DFT results

HSE06 run on Cd2SSe (space group I41/amd), +1.5% biaxial strain in the (001) plane finished: calculated band gap E_g = 0.6 eV
r2SCAN run on tetragonal magnesium orthogermanate (space group I-42d) finished: calculated band gap E_g = 4.0 eV; vs lab value: Mg2GeO4 (spinel, Fd-3m): optical gap 5.1 eV (film, spectroscopic ellipsometry)
LDA run on rhombohedral Co2AgSn4 (space group R-3m) finished: calculated band gap E_g = 0.0 eV
SCAN+rVV10 run on cubic Zr3Te (space group Pm-3n) finished: calculated band gap E_g = 0.0 eV